MgHfCuZn [F-43m, no. 216]
functional: DFT (PBEsol)
heat of formation: -0.15 eV per atom

MoRu2Al [P4/mmm, no. 123]
functional: HSE06 hybrid DFT
remark: doubtful: it includes the strain energy of another functional's geometry
heat of formation: -0.48 eV per atom

Au5InAl4 [P4/mmm, no. 123]
functional: r2SCAN meta-GGA
heat of formation: -0.22 eV per atom

NiZnTe [F-43m]
functional: HSE06 hybrid DFT
heat of formation: -0.31 eV per atom

MgScPt [Cmcm]
functional: HSE06 hybrid DFT
heat of formation: -1.00 eV per atom

Hf2N2Se [Immm, no. 71]
functional: MACE-MPA-0 (machine-learned potential)
heat of formation: -1.66 eV per atom

IrPdNi2Si2 [P4mm, no. 99]
functional: DFT-LDA
heat of formation: -0.66 eV per atom

Ti2V [Cmcm, no. 63]
functional: r2SCAN+SOC
heat of formation: 0.11 eV per atom